Simulation summary

ordered MgSn0.5Si0.5As2 (space group I-4, no. 82), +2% (100) biaxial strain; DFT (r2SCAN); energy at which optical absorption first reaches 10 per micrometre: 2.081 eV; R(589 nm): 37.89 %; index of refraction at 589 nm: 4.133; 589 nm extinction coefficient: 0.521; index of refraction at 193 nm: 1.494; 193 nm extinction coefficient: 2.329